Simulation summary

Formula  Case  Functional  Remark  IE of occupied level 28, numbered from the top with degenerate levels merged [eV]  IE of occupied level 29, numbered from the top with degenerate levels merged [eV]
gaseous GeF(dmamp)  name: (1-dimethylamino-2-methyl-2-propoxo)fluorogermanium  G0W0@ωB97X-D3(BJ)//ωB97X-D3(BJ)  not checked against measurements  30.3  34.1